Computed values

compound, symmetry, functional, isotropic Eliashberg Tc [K]
ordered Na₀.₅Li₀.₅C₆, "Immm, #71", isotropic Eliashberg theory in PBEsol, 0.7